Computed values

| Crystal | Symmetry | System | Functional | Result |
|---|---|---|---|---|
| orthorhombic Fe2HfSi2 | Pbcm | - | DFT-PBE | volume 13 Å³/atom |
| monoclinic SrBaCs2Cl6 | P2_1/c | without spin polarization | DFT (r2SCAN) | calculated band gap 6.0 eV |
| orthorhombic WCrGaO6 | Cmmm | - | r2SCAN+U | net magnetic moment 0.0 μB/atom |
| orthorhombic Cd2PtY | Pmmn | without spin polarization | DFT (r2SCAN) | volume 22 Å³/atom |
| tetragonal WAgNaO4 | P4_122 | - | hybrid DFT (HSE06) | calculated least direct gap 4.09 eV; calculated band gap with spin-orbit coupling 4.06 eV; density 6.26 g/cm³; energy above competing phases 5 meV/atom |
| monoclinic Pb4Ba5Ra3 | Pm | - | r2SCAN+rVV10 | formation energy -0.7 eV/atom |
| trigonal HfLu2H2O4 | P-3m1 | - | DFT (r2SCAN) | volume 11 Å³/atom |
| orthorhombic BeMgTe2 | Pmc2_1 | - | r2SCAN+rVV10 | density 4.34 g/cm³; cohesive energy 3.37 eV/atom |
| hexagonal PdCo3 | P6_3/mmc | - | DFT (r2SCAN) | volume 12 Å³/atom |
| orthorhombic Co7Mn5B6 | Pmm2 | - | DFT (r2SCAN) | volume 9 Å³/atom |
| NaZnBi | P4/nmm | - | DFT-PBE | calculated band gap 0.0 eV |
| hexagonal Zr5Sb3 | P6_3/mcm | - | DFT (r2SCAN) | density 7.55 g/cm³; energy above competing phases 21 meV/atom; cohesive energy 5.28 eV/atom; states at Fermi level 0.69 per eV per atom |
| trigonal ZnBaS2 | P3_121 | - | G0W0@r2SCAN (with r2SCAN's spin-orbit coupling added) | calculated least direct gap by G0W0 with spin-orbit coupling 4.33 eV; calculated excess of the least direct gap over the band gap by G0W0 with spin-orbit coupling 0.00 eV |
| L10 GaTi | P4/mmm | - | r2SCAN, from the Fermi surface | mean plasma frequency 5.04 eV |
| Cd3V2O8 | C2/m | - | hybrid DFT (HSE06) | calculated least direct gap 4.37 eV |
| trigonal NbMnI6 | P-31m | - | r2SCAN+U+rVV10 | density 5.13 g/cm³ |